Simulation summary

At the r²SCAN level, AlSi2Th2 (Immm, orthorhombic) shows a formation energy from the elements of -0.66 eV/atom.
According to r²SCAN, Te2Y3 (Pnma, orthorhombic) has a formation energy from the elements of -1.25 eV/atom.
According to r2SCAN+rVV10, Sb2TeI (R-3m) (remark: without spin-orbit coupling) has a computed energy gap of 0.00 eV.
According to r²SCAN, the (211) surface of L12 TaIr3 (Pm-3m) has a γ_surf of 3.44 J m-2.
According to r²SCAN, MgGa2SnN4 (I-42m) has a density of 5.59 g/cc, an energy above the lowest-energy combination of other phases of 44 meV per atom and a cohesive energy per atom of 4.26 eV/atom.
At the G0W0 from r2SCAN, before the exciton level, InSeTe (P21/c, monoclinic) shows a computed G0W0 band gap without excitonic effects of 1.34 eV.
According to G0W0 from r2SCAN, O10S3Sb2 (C2/c, monoclinic) has a G0W0-corrected r2SCAN minimum direct band gap of 6.40 eV and a difference between the direct and fundamental band gaps (G0W0 from r2SCAN) of 0.05 eV.
According to r²SCAN, Sc5O7 (C2/m) has a density of 4.27 g/cc, an energy above the lowest-energy combination of other phases of 57 meV per atom, a cohesive energy per atom of 7.03 eV/atom and a DOS at E_F of 0.12 per eV per atom.
According to r²SCAN, MgRu2W (Fm-3m, cubic) has a shear modulus of elasticity of 127 GPa and a Young's modulus of 326 GPa.
According to r2SCAN+rVV10, Ca6Se8Zr (Fm-3m, cubic) has a shear modulus of elasticity of 32 GPa and a Young's modulus of 79 GPa.
At the OFR2 level, B2 CoTi shows a largest local moment of 1.15 Bohr magnetons, a magnetisation μ_0M of 0.39 T, a magnitude of the spin polarization at the Fermi level of 67 % and a lowest energy among non-FM spin configurations, referenced to FM of 48 meV per magnetic atom.
According to HSE, BaO8Si2U (Cmcm, orthorhombic) has a computed direct band gap of 4.67 eV.